Calculated properties

Q: What does r2SCAN ΔSCF on r2SCAN+rVV10 geometries give for a C atom (in C9H24HfN3; bonded to 3 H and C; one of 3 alike) of the adsorbed product of the step O-H* + Hf(NEtMe)4 → O-Hf(NEtMe)3* + HNEtMe on amorphous SiO2 with 4.1 OH per nm² (coverage 0.69 per nm²) (remark: not checked against measurements; one small patch, and a learned potential made the glass; the surface is metastable, as it has a lower form; the product may have lower forms)?
A: The carbon 1s core-electron binding energy shift (ΔCEBE) from the C site with 3 H and one C as bonded neighbours in an isolated TEMAH molecule is 0.16 eV, the initial-state part of the C 1s shift (relative to C bonded to 3 H and C in gaseous Hf(NEtMe)4) is 0.76 eV and the final-state (screening) part of the C 1s shift (relative to C bonded to 3 H and C in gaseous Hf(NEtMe)4) is -0.60 eV.

Q: What does HSE06 ΔSCF on r2SCAN+rVV10 geometries give for a C atom (in C3H9Si; bonded to 3 H and Si; one of 3 alike) of reacted SiMe3(NHSiMe3) (split into C3H9Si (on Si) and C3H10NSi (on Si)) on adsorbate-free Si(100) with buckled Si-Si dimers in a p(2×2) arrangement (coverage 0.85 per nm²) (remark: not checked against measurements; other products may be lower)?
A: The core-level C 1s binding-energy shift (relative to C bonded to 3 H and Si in gaseous SiMe3(NHSiMe3)) is -0.48 eV.